Calculations on MnNi5 [P-62m] with HSE06 hybrid DFT yield a net magnetization of 1.33 μB per atom.